Calculated properties

Fe3CoPtNi3 [Fmmm], point defect Vac_Fe^{×} (next to 2 Co, 2 Fe, 6 Ni and 2 Pt), cell size N_atoms = 32 by DFT-PBEsol => mean outward relaxation of the nearest neighbours around the defect -0.029 Å, greatest distance moved by any host atom 0.090 Å
TaIrCoAl [P4mm], point defect Vac_Al^{×}, cell size N_atoms = 32 by DFT-r2SCAN => mean outward relaxation of the nearest neighbours around the defect -0.011 Å, greatest distance moved by any host atom 0.054 Å
Ti2InGa [P4/mmm], point defect Vac_In^{×}, cell size N_atoms = 32 by DFT-r2SCAN => mean outward relaxation of the nearest neighbours around the defect -0.035 Å, greatest distance moved by any host atom 0.118 Å
IrCuAl2 [Cmme], point defect Al_Cu^{×}, cell size N_atoms = 32 by DFT-r2SCAN => mean outward relaxation of the nearest neighbours around the defect 0.020 Å, greatest distance moved by any host atom 0.129 Å
Rb2MnHgCl6 [R-3], neutral Rb vacancy, 30-atom cell by DFT-r2SCAN (remark: not the ground state) => mean outward relaxation of the nearest neighbours around the defect 0.042 Å, greatest distance moved by any host atom 0.159 Å
LaPdGeP [P4/nmm], neutral La vacancy, 32-atom cell by DFT-r2SCAN => mean outward relaxation of the nearest neighbours around the defect -0.002 Å, greatest distance moved by any host atom 0.064 Å
Na2AcYS4 [P2/m], neutral Ac vacancy, 32-atom cell by DFT-r2SCAN => mean outward relaxation of the nearest neighbours around the defect -0.022 Å, greatest distance moved by any host atom 0.196 Å
NaYO2 [C2/c], point defect Na_Y^{×} (site 2 of 2), cell size N_atoms = 32 by DFT-PBEsol => mean outward relaxation of the nearest neighbours around the defect 0.138 Å, greatest distance moved by any host atom 0.172 Å
Ge7Si4C [Cm], neutral Si vacancy (site 3 of 4), 36-atom cell by DFT-r2SCAN => mean outward relaxation of the nearest neighbours around the defect -0.285 Å, greatest distance moved by any host atom 0.544 Å
FeRhPdZn [F-43m], point defect Vac_Zn^{×}, cell size N_atoms = 32 by DFT-r2SCAN => mean outward relaxation of the nearest neighbours around the defect -0.054 Å, greatest distance moved by any host atom 0.061 Å
Y6Rh5Pd [Cmmm], neutral Rh vacancy (site 2 of 3), 36-atom cell by DFT-r2SCAN => mean outward relaxation of the nearest neighbours around the defect -0.009 Å, greatest distance moved by any host atom 0.035 Å
MgScCuZn [F-43m], point defect Zn_Cu^{×}, cell size N_atoms = 32 by DFT-r2SCAN => mean outward relaxation of the nearest neighbours around the defect 0.028 Å, greatest distance moved by any host atom 0.030 Å
In4P3As [I212121], point defect Vac_In^{×} (next to 1 As and 3 P), cell size N_atoms = 32 by DFT-r2SCAN => mean outward relaxation of the nearest neighbours around the defect -0.162 Å, greatest distance moved by any host atom 0.305 Å
Cd2HgZnS4 [I-4], point defect Zn_Hg^{×}, cell size N_atoms = 32 by DFT-r2SCAN => mean outward relaxation of the nearest neighbours around the defect -0.185 Å, greatest distance moved by any host atom 0.187 Å
Sc2In3GaN6 [P3m1], point defect Ga_In^{×} (site 1 of 3), cell size N_atoms = 36 by DFT-HSE06 => mean outward relaxation of the nearest neighbours around the defect -0.108 Å, greatest distance moved by any host atom 0.128 Å
Ti3Au2In [P4/mmm], point defect Ti_In^{×}, cell size N_atoms = 24 by DFT-r2SCAN => mean outward relaxation of the nearest neighbours around the defect -0.015 Å, greatest distance moved by any host atom 0.029 Å
WMoRh2Co4 [Amm2], point defect Vac_W^{×}, cell size N_atoms = 32 by DFT-r2SCAN => mean outward relaxation of the nearest neighbours around the defect -0.027 Å, greatest distance moved by any host atom 0.066 Å
CdZnSSe [P3m1], neutral Zn-on-Cd antisite (next to 4 Se), 48-atom cell by DFT-HSE06 => mean outward relaxation of the nearest neighbours around the defect -0.146 Å, greatest distance moved by any host atom 0.177 Å
In4Al3P7 [R3m], neutral P-on-Al antisite (site 2 of 3), 42-atom cell by DFT-r2SCAN => mean outward relaxation of the nearest neighbours around the defect 0.033 Å, greatest distance moved by any host atom 0.187 Å
Ta5VC3 [P3m1], point defect Va_Ta^{×} (site 1 of 5), cell size N_atoms = 36 by DFT-r2SCAN => mean outward relaxation of the nearest neighbours around the defect 0.055 Å, greatest distance moved by any host atom 0.082 Å
Y3RhGe3 [P-1], neutral Ge vacancy (next to 1 Ge, 1 Rh and 7 Y), 28-atom cell by DFT-r2SCAN => mean outward relaxation of the nearest neighbours around the defect 0.015 Å, greatest distance moved by any host atom 0.217 Å
PdAg5Sn2 [P3m1], point defect Vac_Sn^{×} (next to 3 Ag, 3 Pd and 6 Sn), cell size N_atoms = 32 by DFT-PBEsol => mean outward relaxation of the nearest neighbours around the defect -0.060 Å, greatest distance moved by any host atom 0.149 Å
Ge5Si7C4 [P1], point defect Vac_Ge^{×} (site 4 of 5), cell size N_atoms = 32 by DFT-r2SCAN (remark: doubtful: a label or description may not fit the structure that was computed) => mean outward relaxation of the nearest neighbours around the defect -0.595 Å
Ga7AlSb8 [Pmm2], point defect Vac_Ga^{×} (site 2 of 5), cell size N_atoms = 32 by DFT-r2SCAN => mean outward relaxation of the nearest neighbours around the defect -0.232 Å, greatest distance moved by any host atom 0.260 Å